Computed values

## entrance-channel complex of the gas-phase Ti(CH3)Cl3 + O → Ti(CH2)Cl3 + OH abstraction, triplet electronic state
ωB97X-D3(BJ) results
distance between the C and H atoms whose bond is broken in the reaction: 1.09 angstrom
Mayer bond index of the C-H bond that the reaction cleaves: 0.96
d(O–H) for the bond formed by the reaction: 2.72 angstrom
Mayer bond order of the O–H bond formed in the reaction: 0.00

## gas-phase abstraction Mo(PhMe)2 + H → Mo(cyclo[C(CH2)CHCHCHCHCH])(PhMe) + H2
ωB97X-D3(BJ) results
length of the reacting C–H bond in the first reactant: 1.10 angstrom
Mayer bond order of the reacting C-H bond in the first reactant: 0.96
Hirshfeld atomic charge on molybdenum in reactant 1: 0.24 e
first-reactant Hirshfeld net charge on the reacting C: -0.11 e